## H-covered GaN(0001), reaction H2O(g) + H* → OH* + H2(g) (exchange with a surface group; the molecule's H atom bonds to the surface group's H atom, and the rest of the molecule stays on the surface) at a surface Ga atom, H on three top atoms in four, 1.05 nm² cell
r²SCAN+rVV10 results
remark: the saddle covers only part of the step
d(H–H) at the TS (bond formed): 0.75 Å
TS bond length of the O–H bond that is cleaved: 2.36 Å
TS bond length of the Ga–H bond that is cleaved: 2.56 Å
νi(TS), lower bound: 136 cm-1

## C54 TiGe₂ in No. 70, a < b < c
r²SCAN + Boltzmann transport results
remark: this method missed its lab check
phonon-limited electrical resistivity along a at 295 K: 12.7 micro-ohm cm
b-axis phonon-limited resistivity at 295 K: 15.3 micro-ohm cm
c-axis phonon-limited resistivity at 295 K: 13.4 micro-ohm cm
directionally averaged electron-phonon resistivity at 295 K: 13.7 micro-ohm cm

## elementary step *H₂O + *O → 2 *OH over Ru(0001)
harmonic transition-state theory on rev-vdW-DF2 results
remark: this method missed its lab check on barriers
log10 of the forward rate constant in s⁻¹ at 200 °C, per site at unit coverages: 7.3
log10 of the forward rate constant in s⁻¹ at 300 °C, per site at unit coverages: 8.0
log10 of the forward rate constant in s⁻¹ at 400 °C, per site at unit coverages: 8.6
log10(k_rev/s⁻¹) at 300 °C, per site at unit coverages: 10.3

## amorphous SiO₂ surface at a coverage of 4.1 OH per nm², N atom (in C12H31MoN4; bonded to H, 2 C and Mo) of reacted Mo(NtBu)2(NMe2)2 (turned into C12H31MoN4 (with H from the slab, on O)), θ = 0.34 nm⁻²
HSE06 ΔSCF on r²SCAN+rVV10 geometries results
remark: its lab check passed, but had no case like this; one small patch, and a learned potential made the glass; the surface is metastable, as it has a lower form; other products may be lower
binding energy Eb of the nitrogen 1s level with respect to the vacuum level of the surface without adsorbates (calibrated to one measured line): 405.26 eV

## H-covered Si(001)-2×1, strained by +3.0% in its plane, neutral Ge atom on Si's site, 2.51 nm² cell
rev-vdW-DF2//r²SCAN+rVV10 results
remark: r2SCAN+rVV10 missed its lab check
segregation energy to the first (top) atomic layer from the 9th (negative = energetically favored): 0.10 eV
E_seg(9→2), negative = favourable: -0.03 eV
energy change on moving the atom from the ninth to the third layer, between dimer rows: -0.05 eV
ΔE_seg (L9 → L3, sub-dimer-row site), <0 favourable: 0.04 eV
ΔE_seg (L9 → L4, trough site between dimer rows), <0 favourable: -0.04 eV
E_seg, 9th → 4th layer, under a dimer row (negative if favorable): 0.04 eV

## hydrogen-containing amorphous carbon (36 at.% H, cell formula C₉₆H₅₄), reaction C=C + H2O → C(OH)-CH of one molecule with one C=C bond, at one 1.34 Å bond picked as typical, with the attacked C bonded to 1 H and 2 C, and the double bond's other C to 3 C at angles of 117° and 126° to the bond, with the molecule beside it, before it reacts
r²SCAN+rVV10 results
remark: the glass is a bond-switching model
net atomic charge on the attacked C (Bader): -0.09 e
Bader charge of the double bond's other C: 0.02 e
partial charge (Bader) on the molecule's O: -1.24 e
transferred-H Bader charge: 0.61 e

## InGaZnO₄ in No. 10, N_O defect, ordered cation arrangement, O site bonded to 3 In and 1 Zn at 2.12 Å on average, net magnetization 0 μB (q = +5), 1 μB (q = +4)
HISS results
remark: it has rearranged away from the named sites; an unsure charge correction; such barriers missed their lab check, and real ones can be far lower
Marcus barrier for electron capture in charge state +5: 0.43 eV
hole capture barrier Eb (classical, CCD, initial charge state q = +4): 0.16 eV
Marcus activation energy for hole capture by the defect in charge state +4: 0.16 eV

## second transition state in the aqueous cleavage of the Sn-O bond of Sn(OH)3-OSn(OH)2CH3 (a cluster model of a tin-oxo resist) by HF with H3O⁺, 3 further explicit waters, etchant at 1 mol/L, its parts already together, a path on which the metal first binds the new group; at this point: 2 H transfers
B3LYP-D4/C-PCM results
Sn–O distance to the leaving group: 2.064 Å
magnitude of the imaginary vibrational frequency: 287 cm-1